Simulation summary

CH₂CCH₂ adsorbed on the Mo(321) surface | rev-vdW-DF2 | vibrational zero-point energy change accompanying adsorption -0.05 eV | net Bader charge of the adsorbate -1.31 e | work-function difference between the surface with and without the adsorbate, one adsorbate per 1.11 nm² -0.24 eV | highest-frequency harmonic mode of the adsorbate 3003 cm-1
CH₂CCH₂ adsorbed on the Ru(0001) surface | rev-vdW-DF2 | vibrational zero-point energy change accompanying adsorption 0.02 eV | net Bader charge of the adsorbate -0.49 e | work-function difference between the surface with and without the adsorbate, one adsorbate per 1.02 nm² -0.43 eV | highest-frequency harmonic mode of the adsorbate 3021 cm-1
Al(CH3CH(CH2)CH3)2Cl adsorbed on Al/Sc-terminated Al3Sc(111) | rev-vdW-DF2 | vibrational zero-point energy change accompanying adsorption -0.02 eV | net Bader charge of the adsorbate -0.53 e | work-function difference between the surface with and without the adsorbate, one adsorbate per 2.03 nm² -0.11 eV | highest-frequency harmonic mode of the adsorbate 3006 cm-1
SiH2F2 adsorbed on Si-terminated C54-TiSi2(111) | rev-vdW-DF2 (remark: some starts fell apart, so it may be short-lived) | vibrational zero-point energy change accompanying adsorption -0.05 eV | net Bader charge of the adsorbate -0.58 e | work-function difference between the surface with and without the adsorbate, one adsorbate per 1.36 nm² 0.43 eV | highest-frequency harmonic mode of the adsorbate 2110 cm-1
Rh(CH₂CHCH₂)(CO)₂ adsorbed on the Rh(211) surface | rev-vdW-DF2 | vibrational zero-point energy change accompanying adsorption -0.06 eV | net Bader charge of the adsorbate -0.36 e | work-function difference between the surface with and without the adsorbate, one adsorbate per 1.07 nm² -0.06 eV | highest-frequency harmonic mode of the adsorbate 3072 cm-1